Simulation summary

Crystal	Symmetry	Case	Theory	Remark	Result
extra Ru atom in phosphosilicate glass with one P to eight Si	-	averaged over the lowest-energy site in each cell	DFT (r2SCAN)	not checked against measurements; the glass is a bond-switching model; inside a band	transition level above valence band (+3/+2) -0.24 eV
the reaction (EtCp)* → cyclo[C(CHCH3)CHCHCHCH]* + H* on Mo(110)	-	-	r²SCAN+rVV10//rev-vdW-DF2	not checked against measurements	reaction energy (each species adsorbed separately) -0.78 eV
amorphous InGaZnO$_{4}$ quenched at 3 K/ps	-	H atom (neighbours Ga at 1.65 Å (which has 3 O), Zn at 1.70 Å (3 O); nearest O at 2.52 and 2.75 Å) at an O vacancy holding two H (charge +2; as one H on metal and a hydroxyl; the missing O was bonded to 1 In, 1 Ga and 2 Zn; nearest metals Ga at 1.9 Å, Zn at 2.1 Å, Zn at 2.5 Å, In at 2.6 Å and Ga at 3.5 Å)	LAK on r²SCAN geometries	such values missed their lab check, which had only other elements; a learned potential made the glass; includes a lasting rearrangement of the glass	quadrupole coupling C_Q of ²H 0.081 MHz; field-gradient asymmetry η 0.27
amorphous In-Ga-Zn oxide (In:Ga:Zn = 3:1:2)	-	In atom (bonded to 6 O at 2.12 to 2.28 Å), defect-free, quenched sample 5	DFT (r2SCAN)	such values missed their lab check, which had only other elements; a learned potential made the glass	quadrupole coupling C_Q of ¹¹⁵In -104 MHz; field-gradient asymmetry η 0.83
free-standing monolayer h-BN with a four-atom hole (one N and its three neighbours) whose 6 rim atoms are O-substituted, plus one adsorbed Nb atom	-	-	RPBE on r²SCAN+rVV10 geometries	the same calculation in r2SCAN+rVV10 missed its lab check	binding energy (at its deepest site, against the free atom, positive if bound) 0.26 eV; energy relative to an adatom on the pristine sheet (at its deepest site) 0.20 eV
GeF$_{3}$-H oxidation at the Ge-H bond (oxidant: HO$_{2}$⁻, solvent: water)	-	3 additional explicit waters, etchant concentration 1 mol L⁻¹, via a stepwise oxidation mechanism, not the lowest route located	ωB97M-V/SMD//B3LYP-D4	this method missed its lab check; rough, as a constrained structure stands in for a saddle; ωB97M-V's barriers for Ge and SiGe are far above those from measured etch rates	Gibbs energy barrier at 25 °C (largest rise from the reactants or any minimum reached first) 121.7 kJ/mol
gas-phase reaction RhCp(cod) + H2 → RhH(cod) + CpH	-	cod: 1,5-cyclooctadiene	CCSD(T)//PBE0-D3(BJ)	not checked against measurements; the saddle lies below the separated products; oxidative addition wasn't searched	activation enthalpy at 298 K (one step, from separated reactants) 165.3 kJ/mol
wurtzite GaN	P63mc	interstitial Ti, net spin 1 μB at charge +3 and 2 μB at charge +2	DFT (r2SCAN)	this method missed its lab check	transition level above valence band (+3/+2) 1.38 eV; transition level below conduction band (+3/+2) 0.98 eV
diamond cubic Si	Fd-3m	interstitial Sc, in its lowest form at each charge	DFT (r2SCAN)	the spin is unsure	isotropic principal value of the elastic dipole (positive if it expands the crystal) (charge 0) 6.8 eV
amorphous In-Zn oxide (In:Zn = 1:1)	-	O atom (neighbours Zn at 1.97 Å (which has 3 O), In at 2.12 Å (5 O), In at 2.23 Å (5 O), In at 2.27 Å (6 O); 2.7 Å from the defect) at an O vacancy (charge +2; the missing O was bonded to 2 In and 2 Zn; nearest metals Zn at 2.3 Å, In at 2.5 Å, In at 2.7 Å, Zn at 3.1 Å and Zn at 3.2 Å), 1 eV broadening, energy scale calibrated to ZnO's measured peak	r²SCAN with a full core hole	not checked against measurements; a learned potential made the glass	peak cross-section of the O K-edge absorption (1st of 2 peaks) 1.09 Mb; peak cross-section of the O K-edge absorption (2nd of 2 peaks) 0.71 Mb
the gas-phase dissociation TiH2F2⁺ (rearranged) → TiHF2⁺ + H	-	-	ωB97M-V//ωB97X-D3(BJ)	not checked against measurements	dissociation energy at 0 K 3.31 eV
scission of surface-bound CCC into surface-bound C2 and a carbon adatom on Rh(111)	-	-	rev-vdW-DF2	this method missed its lab check; the barrier may be too low, as DFT didn't follow the whole path	activation barrier from the adsorbed reactant 1.17 eV